MgCaRb2Sb2 in P21/m was studied in PET-MAD-S 1.6 (machine-learned potential), where its volume per atom equals 37.3 Å3/atom.

Within DFT (LDA), β-oxygen is found to have a computed band gap E_g of 1.13 eV.

GaIn3As2Sb2 in Amm2 (+1% biaxial strain in the (010) plane) was studied in DFT-HSE06, where its computed band gap E_g equals 0.00 eV.

KBiSSe in P2/m was studied in r²SCAN-L, where its computed band gap E_g equals 1.48 eV.

VNbSe2Te2 in P-6m2 was studied in DFT-PBEsol, where its density of states N(E) averaged over approximately E_F ± 0.2 eV equals 0.708 states/eV per atom, its DOS spin polarization near E_F equals -0.42 % and its highest spin magnetic moment among all atomic sites equals 1.237 Bohr magnetons.

Within DFT-PBEsol, LiKSeO4 in I-4m2 (remark: doubtful: a missing or small moment may come from starting with too little spin, or none) is found to have an E_f of -0.77 eV per atom.

RhPt6Ag3 in P3m1 was studied in vdW-DF-cx, where its net spin moment equals 0.01 Bohr magnetons per atom.

NiPt2CoW2 in P4mm (on the lattice of Fe2CoPt2Ni) was studied in DFT-PBEsol, where its bulk elastic modulus equals 423 GPa.